Simulation summary

Q: What does r2SCAN meta-GGA give for orthorhombic B₂Al₃N₅ (Imm2)?
A: The mean electron mass is 0.39 m_e.

Task: estimate the HSEsol result for CsRbSr2Cl6 (Cmmm).
Answer: mean electron mass 0.42 m_e

Q: What does DFT (PBEsol) give for rhombohedral Al₆AsP₅ (R3)?
A: The mean electron mass is 0.31 m_e.

Q: What does EV93 give for rhombohedral YSiO (R3̄m) (remark: doubtful)?
A: The mean electron mass is 0.30 m_e.